Fe6SbSi (P4/mmm) by DFT (PBEsol) → bulk modulus K 209 GPa
GeNaP (R3m) by DFT (PBEsol) → bulk modulus K 43 GPa
Br2LiO4Sb3 (Amm2) by DFT (PBEsol) → bulk modulus K 52 GPa
O6Os2Sr (P-31m) by SOGGA11 → bulk modulus K 82 GPa
Li2MgZnN2 (R3m) by PET-OMat-S (machine-learned potential) → bulk modulus K 106 GPa
ZrRuAl2 (F-43m) by DFT (PBEsol) → bulk modulus K 159 GPa
BaSr2CoSi2O8 (P-3m1) by CAM-B3LYP (remark: doubtful: the result may have an error that comes from the set-up or the analysis) → bulk modulus K 114 GPa
CaCdF4 (I4_1/amd) by DFT (PBEsol) → bulk modulus K 97 GPa